A (0001) film of Cr2Mn (approximately 12 Å thick, {111} in cubic notation, with molybdenum replacing the outermost chromium) was studied in PBEsol+SOC, where its work function equals 3.8 eV.
Within optPBE-vdW, hexagonal SrAuAs(11-20) (space group P-6m2, No. 187) (6.7 Å thin film) is found to have a work function of 4.1 eV.
Within vdW-DF-C09, hexagonal TiCuAl(11-20) (space group P-6m2, No. 187) (8.4 Å thin film) is found to have a work function of 4.2 eV.
Within DFT-PBEsol, monoclinic WSb2S(0 1 0) (space group C2/m, No. 12) (6.4 Å thin film) is found to have a work function of 4.3 eV.
rhombohedral Cr8Ru5(10-11) (space group R-3m, No. 166) (11.8 Å thin film) was studied in DFT-PBEsol, where its work function equals 4.5 eV.
The (001) surface of Nb2WMo6 (space group C2/m) (9.8 Å film) was studied in DFT-HSE06, where its work function equals 3.7 eV.
rhombohedral Sc2Au4ZnGa(10-10) (space group R-3m, No. 166) (5.3 Å thin film) was studied in DFT-HSE06, where its work function equals 4.4 eV.
Within DFT-r2SCAN, a (101) film of IrAuSn4 (about 11 Å thick ({111} on the underlying cubic axes), with Pb for the outermost Sn) is found to have a work function of 3.8 eV.
tetragonal Ti4Al5(1 1 0) (space group I4/mmm, No. 139) (12.2 Å thin film) was studied in DFT-HSE06, where its work function equals 4.5 eV.
trigonal VMo3Ga2C2(11-20) (space group P3m1, No. 156) (4.5 Å thin film) was studied in DFT-HSE06, where its work function equals 4.0 eV.
tetragonal LaPtPdGa2(1 0 0) (space group P4/nmm, No. 129) (6.5 Å thin film) was studied in mBEEF, where its work function equals 3.9 eV.
Within DFT-r2SCAN, cubic TiAuAl(1 1 0) (space group F-43m, No. 216) (8.5 Å thin film) is found to have a work function of 4.1 eV.
tetragonal Sc4AsSe4(0 0 1) (space group I4/m, No. 87) (10.8 Å thin film) was studied in DFT-r2SCAN, where its work function equals 3.8 eV.
tetragonal ordered Sr0.5Ca2.5Zn2(1 0 1) (space group P4/mmm, No. 123) (10.8 Å thin film) was studied in DFT-PBEsol, where its work function equals 3.1 eV.
trigonal Fe3Co2Ni(11-20) (space group P3m1, No. 156) (7.3 Å thin film) was studied in HISS (remark: not the ground state), where its work function equals 4.0 eV.
Within DFT-r2SCAN, hexagonal SrPtZn(10-10) (space group P-62m, No. 189) (18.8 Å thin film) is found to have a work function of 2.2 eV.